DFT results

When InCu4Lu in F-43m is calculated with OFR2, the volume is 15 Å³ per atom. We ran rVV10 on SnHf2SSe5 in Cm and found that its volume is 26 Å³ per atom.